Calculated properties

HgZn5Te6 (Cm) / PBEsol / bulk modulus B 50 GPa